rutile cell of 16 TiO$_{2}$ formula units with 1 Ti replaced with Nd and 1 H inserted interstitially, lowest-energy config. found, stress = 0, SG P1, ideal rutile axes, a ≤ b / DFT-PBEsol (remark: not checked against measurements; the rutile cell is partly reconstructed; the rutile cell can't hold a distortion that may lower it; the cell is polar, so this may be a frozen ferroelectric's response; undoped rutile TiO2 comes out much too soft; includes local shifts around the defects) / formal-charge ionic polarization: 13.0 μC/cm²
TiO$_{2}$ (rutile phase, 16-f.u. supercell, 1 Ti replaced with Ce), stress-free, space group Cm, the ideal rutile cell's axes a ≤ b / r²SCAN+rVV10 (remark: not checked against measurements; the rutile cell can't hold a distortion that may lower it; functionals disagree on how polar it is; the cell is polar, so this may be a frozen ferroelectric's response; undoped rutile TiO2 comes out much too soft; includes local shifts around the defects) / formal-charge ionic polarization: 5.6 μC/cm²
perovskite CaTiO$_{3}$ with 1 Mg_Ti and 1 W_Ti substitutions in 8 formula units, zero-stress geometry in P1, lowest-energy atomic arrangement found, axes chosen so that a$_{pc}$ ≤ b$_{pc}$ ≤ c$_{pc}$ / DFT-PBEsol (remark: not checked against measurements; the cell is polar, so this may be a frozen ferroelectric's response; includes local shifts around the defects) / formal-charge ionic polarization: 4.8 μC/cm²
Ca-substituted BaZrO$_{3}$ perovskite (1 Ca replacing Zr, 1 O vacancy, 8-f.u. cell), unstressed, most stable arrangement identified, Pm space group, pseudo-cubic notation with a ≤ b ≤ c / DFT-PBEsol (remark: not checked against measurements; the cell is polar, so this may be a frozen ferroelectric's response; includes local shifts around the defects) / formal-charge ionic polarization: 1.9 μC/cm²